With r2SCAN, we obtain for Sn2Cu2Sr (C2/m, No. 12) (remark: metallic, and in good metals electrons carry most of the heat) a κel at 300 K from the Wiedemann–Franz relation of 38 W/m-K, a bulk modulus divided by modulus of rigidity of 1.79, a longitudinal sound velocity of 3.99 km s⁻¹, a transverse wave speed cT of 2.26 km s⁻¹, a mean sound velocity vm of 2.51 km s⁻¹, a θ_Debye of 265 K and a minimal lattice thermal conductivity (k_min) of 0.60 W/m-K. Calculations on ZnCuIrSr (R3m, No. 160) with r2SCAN (remark: metallic, and in good metals electrons carry most of the heat) yield a κel at 300 K from the Wiedemann–Franz relation of 41 W/m-K, a bulk modulus divided by modulus of rigidity of 2.45, a longitudinal sound velocity of 3.75 km s⁻¹, a transverse wave speed cT of 1.93 km s⁻¹, a mean sound velocity vm of 2.16 km s⁻¹, a θ_Debye of 232 K and a minimal lattice thermal conductivity (k_min) of 0.55 W/m-K.